Within LAK on r2SCAN geometries, an O atom (bonded to 1 In, 1 Ga and 1 Zn; 2.67 Å from the defect) at an O vacancy (charge +2; the missing O was bonded to 2 In and 2 Zn; nearest metals In at 2.0 Å, In at 2.2 Å, Zn at 2.6 Å, Zn at 2.9 Å and Zn at 3.1 Å) in amorphous InGaZnO_x (In/Ga/Zn molar ratio 3/1/1) (remark: such values missed their lab check; a learned potential made the glass; includes a lasting rearrangement of the glass) is found to have a ¹⁷O C_Q of 5.50 MHz.
Within HSE06 (partly with r2SCAN force constants) + T-matrix and Boltzmann transport, Ir on Al's site in wurtzite AlN (P63mc) (charge -1, 3 unpaired electrons, no free-carrier scattering, 1e20 defects/cm³) (remark: the same calculation in r2SCAN missed its lab check on dopants that give free carriers; leaves out scattering by the defect's spin or reorientation) is found to have an average inverse relaxation time for phonon-defect scattering at 2 THz (mass term only) of 8.5 ns⁻¹, an average inverse relaxation time for phonon-defect scattering at 3 THz (mass term only) of 170 ns⁻¹, an average inverse relaxation time for phonon-defect scattering at 4 THz (mass term only) of 510 ns⁻¹, an average inverse relaxation time for phonon-defect scattering at 6 THz (mass term only) of 84 ns⁻¹, an average inverse relaxation time for phonon-defect scattering at 8 THz (mass term only) of 58 ns⁻¹ and an average inverse relaxation time for phonon-defect scattering at 12 THz (mass term only) of 76 ns⁻¹.
A sulfur vacancy defect adjacent to interstitial hydrogen in 2H-MoS2 (2H polytype, at the measured lattice, charge +1, C3v symmetry, local vibrational mode: the 2nd highest of 2, 2-fold degenerate) was studied in DFT (r2SCAN), where its fraction of the mode's kinetic energy localized on the defect's H atom equals 0.99.
Within DFT (r2SCAN), the Cu_Rh + O_i defect complex in Rh (No. 225) (108-site supercell, 4.20 Å apart, sharing 1 host neighbour, O beside 4 Rh) (remark: not checked against measurements) is found to have a pair binding energy (positive when binding is favorable) of 0.057 eV.